DFT results

optB88-vdW//PBE0-D3(BJ) gives the gas-phase reaction Zn(iPr-amd)(C2H5) → Zn(CH3CH(CH3)NC(CH3)NH)(C2H5) + CH3CHCH2 (iPr-amd: N,N'-diisopropylacetamidinate) (remark: not checked against measurements) a molar enthalpy of reaction at 298 K of 73.5 kJ/mol. optB88-vdW//PBE0-D3(BJ) gives the gas-phase reaction CH2CHC(O)CHCHCCH → CHCCHCHCO + CH2CH (remark: not checked against measurements) a molar enthalpy of reaction at 298 K of 341.2 kJ/mol. r2SCAN-D4//PBE0-D3(BJ) predicts that the gas-phase reaction BCl2(NiPr2) → BHCl2 + iPrN=CMe2 (remark: not checked against measurements) has a reaction enthalpy change, ΔH$_{rxn}$ (298 K) of 188.3 kJ/mol. PBE0-D3(BJ)//ωB97X-D3(BJ) predicts that the gas-phase abstraction SiF4 + H → SiF3 + HF has an enthalpy change from reactants to products at 298 K of 108.4 kJ/mol. ωB97M-V//ωB97X-D3(BJ) gives the gas-phase abstraction SiH2I2 + CH3 → SiH2I + CH3I an enthalpy change from reactants to products at 298 K of 67.7 kJ/mol, a Gibbs free energy of reaction at 100 °C and 1 bar of 62.0 kJ/mol, a Gibbs free energy of reaction at 200 °C and 1 bar of 60.6 kJ/mol, a Gibbs free energy of reaction at 300 °C and 1 bar of 59.3 kJ/mol and a Gibbs free energy of reaction at 400 °C and 1 bar of 58.2 kJ/mol. r2SCAN-D4//ωB97X-D3(BJ) gives the gas-phase reaction CH3CH2OH + Si(CH3)(OSiH3)3 → CH4 + Si(OSiH3)3(OCH2CH3) (second reactant: a molecular model of a methyl; surface modeled: a low-k organosilicate) (remark: not checked against measurements) an enthalpy change from reactants to products at 298 K of -115.8 kJ/mol. rev-vdW-DF2//PBE0-D3(BJ) gives the gas-phase reaction Al(C2H5)2(hfac) → Al(C2H5)(hfac) + C2H5 (hfac: hexafluoroacetylacetonate) (remark: not checked against measurements) a molar enthalpy of reaction at 298 K of 227.3 kJ/mol. PW6B95-D3(BJ)//ωB97X-D3(BJ) gives the gas-phase silylation CuCl + SiH2Cl2 → Cu(SiHCl2) + HCl (remark: not checked against measurements) an enthalpy change from reactants to products at 298 K of 52.7 kJ/mol. PW6B95-D3(BJ)//ωB97X-D3(BJ) gives the gas-phase ligand exchange SiCl(CH3)3 + SiH3N(CH3)2 → Si(CH3)3(N(CH3)2) + SiH3Cl (remark: not checked against measurements) an enthalpy change from reactants to products at 298 K of 16.8 kJ/mol. ωB97M(2)//PBE0-D3(BJ) gives the gas-phase reaction IrCl3 + NH3 → IrCl2(NH2) + HCl (remark: not checked against measurements) a reaction enthalpy change, ΔH$_{rxn}$ (298 K) of -21.2 kJ/mol. CCSD(T)//ωB97X-D3(BJ) gives AlH(CH$_3$)$_2$ + SiH$_2$Cl$_2$ → AlH$_2$(CH$_3$) + SiHCl$_2$CH$_3$ (gas-phase ligand exchange) (remark: not checked against measurements) an enthalpy change from reactants to products at 298 K of -13.8 kJ/mol. PBE0-D3(BJ)//ωB97X-D3(BJ) predicts that the gas-phase reaction Hf(CH3O)(MeCp)2(CH3) + cyclo[NHSiH2NHSiH2] → Hf(cyclo[NSiH2NHSiH2])(CH3O)(MeCp)(CH3) + MeCpH (second reactant: a molecular model of a silazane ring of two Si; surface modeled: silicon nitride; MeCpH: 1-methylcyclopentadiene) (remark: not checked against measurements; a structure keeps a stray imaginary mode) has an enthalpy change from reactants to products at 298 K of 35.5 kJ/mol.